DFT results

oxygen-vacancy–nitrogen complex near the interface of an amorphous Al2O3 film on amorphous In3GaZn2O8, 2.6 Å into the a-In3GaZn2O8 from interface 1
functional: HISS
remark: one site in one model; shallow levels aren't counted; includes a wider rearrangement of the stack
stable charge with the Fermi level at the VBM of amorphous In3GaZn2O8: 3 e
stable charge with the Fermi level at the CBM of amorphous In3GaZn2O8: -1 e

O interstitial near the amorphous HfO2/amorphous In3GaZn2O8 interface, distance to interface 1 = 5.9 Å, in a-HfO2, local coordination 2 Hf + 1 O at q = +2, 3 Hf at q = -2
functional: HSE06
remark: one site in one model; shallow levels aren't counted; includes a wider rearrangement of the stack; the defect moves or rebonds away from this site
stable charge with the Fermi level at the VBM of amorphous In3GaZn2O8: 2 e
stable charge with the Fermi level at the CBM of amorphous In3GaZn2O8: -2 e